1. clean TiN(100), reaction Ru(EtCp)(dmpd) → Ru(EtCp)* + dmpd* (Ru(EtCp)(dmpd) = (2,4-dimethylpentadienyl)(ethylcyclopentadienyl)ruthenium), simulation cell cross-section 1.16 nm²: r2SCAN+rVV10 (remark: this method missed its lab check on barriers; a higher saddle may lie on the way; crowded by its periodic images) activation energy Ea referenced to the adsorbed state 1.27 eV, apparent barrier (transition state vs. separated reactants) 0.08 eV
2. porous organosilicate glass (SiCOH) with two methyl groups to three Si (modelled as Si27C18O45H54), reaction Si-CH3 + HCl → Si-Cl + CH4 of one molecule with one Si-CH3 bond, at the bond with the lowest transition state found: r2SCAN+rVV10 (remark: barely checked against measurements; the glass is a bond-switching model; probably about 0.2 eV too low, to judge by coupled cluster on molecules) reaction barrier measured from the molecule's most stable state beside the bond 1.84 eV